{"formula": "ZnTi0.875Ge0.125O3", "sg": "R-3", "case": "random alloy", "xc": "r²SCAN", "formation energy per atom [eV per atom]": -2.54}
{"formula": "orthorhombic perovskite TbRhO₃", "case": "(0 1 0)-oriented surface, a half layer of Rh termination above O", "xc": "r²SCAN", "E_surf [J/m2]": 2.35}
{"formula": "MgZn₄O₅", "sg": "P3m1", "case": "F substituting for O, 1b position, fractional coordinates 1/3, 2/3, 0.22", "xc": "HSE", "ε(+/0) − E_v [eV]": 2.67, "donor ionization energy (+/0) [eV]": 0.05}
{"formula": "CaAl₂Te₄", "sg": "P4/nbm", "case": "Mg substituting for Al, Wyckoff position 2d (0.75, 0.25, 0.5)", "xc": "r2SCAN+rVV10 with HSE06 band edges", "remark": "further charges may be stable", "number of unpaired electrons in the 0 charge state": 1, "number of unpaired electrons in the -1 charge state": 0.00}